Within r2SCAN meta-GGA, ErZnTl in No. 194 is found to have a small-sphere absorption in water over the 400–700 nm range of 16 μm²/μm³ and a small-sphere absorption in water over the 700–1350 nm range of 5.5 μm²/μm³.
Within r2SCAN meta-GGA, BaAu4Ge3 in P4/mmm is found to have a small-sphere absorption in water over the 400–700 nm range of 17 μm²/μm³ and a small-sphere absorption in water over the 700–1350 nm range of 6.4 μm²/μm³.
Within r2SCAN meta-GGA, BaPd2Zn2 in I4/mmm is found to have a small-sphere absorption in water over the 400–700 nm range of 22 μm²/μm³ and a small-sphere absorption in water over the 700–1350 nm range of 7.2 μm²/μm³.
Ba6Sn2NF in No. 225 was studied in r²SCAN+rVV10, where its small-sphere absorption in water over the 400–700 nm range equals 17 μm²/μm³ and its small-sphere absorption in water over the 700–1350 nm range equals 5.3 μm²/μm³.
Sr2MgZn4Si3 in No. 115 was studied in r2SCAN meta-GGA, where its small-sphere absorption in water over the 400–700 nm range equals 11 μm²/μm³ and its small-sphere absorption in water over the 700–1350 nm range equals 6.0 μm²/μm³.
NbWMo4 in No. 12 was studied in r2SCAN meta-GGA, where its small-sphere absorption in water over the 400–700 nm range equals 9.6 μm²/μm³ and its small-sphere absorption in water over the 700–1350 nm range equals 4.2 μm²/μm³.
ThRu2Ge2 in No. 139 was studied in r2SCAN meta-GGA, where its small-sphere absorption in water over the 400–700 nm range equals 12 μm²/μm³ and its small-sphere absorption in water over the 700–1350 nm range equals 6.9 μm²/μm³.
Within r2SCAN meta-GGA, PuZnPN in No. 166 is found to have a small-sphere absorption in water over the 400–700 nm range of 10 μm²/μm³ and a small-sphere absorption in water over the 700–1350 nm range of 7.3 μm²/μm³.
ScZrCu3 in No. 12 was studied in r2SCAN meta-GGA, where its small-sphere absorption in water over the 400–700 nm range equals 17 μm²/μm³ and its small-sphere absorption in water over the 700–1350 nm range equals 4.7 μm²/μm³.
Within r2SCAN meta-GGA, SrNi2Sn2 in No. 129 is found to have a small-sphere absorption in water over the 400–700 nm range of 29 μm²/μm³ and a small-sphere absorption in water over the 700–1350 nm range of 6.1 μm²/μm³.
NbNi4Ag in No. 216 was studied in r2SCAN meta-GGA, where its small-sphere absorption in water over the 400–700 nm range equals 12 μm²/μm³ and its small-sphere absorption in water over the 700–1350 nm range equals 3.4 μm²/μm³.
Y4IrPd3 in No. 123 was studied in r2SCAN meta-GGA, where its small-sphere absorption in water over the 400–700 nm range equals 29 μm²/μm³ and its small-sphere absorption in water over the 700–1350 nm range equals 7.2 μm²/μm³.
Cr3GaC2 in No. 194 was studied in r2SCAN meta-GGA, where its small-sphere absorption in water over the 400–700 nm range equals 14 μm²/μm³ and its small-sphere absorption in water over the 700–1350 nm range equals 5.8 μm²/μm³.
TiTaAlC in P-6m2 was studied in r2SCAN meta-GGA, where its small-sphere absorption in water over the 400–700 nm range equals 13 μm²/μm³ and its small-sphere absorption in water over the 700–1350 nm range equals 5.4 μm²/μm³.
NdOs4B4 in No. 86 was studied in r2SCAN meta-GGA, where its small-sphere absorption in water over the 400–700 nm range equals 8.7 μm²/μm³ and its small-sphere absorption in water over the 700–1350 nm range equals 3.4 μm²/μm³.
Within r2SCAN meta-GGA, HfPd6Al5 in No. 71 is found to have a small-sphere absorption in water over the 400–700 nm range of 23 μm²/μm³ and a small-sphere absorption in water over the 700–1350 nm range of 6.1 μm²/μm³.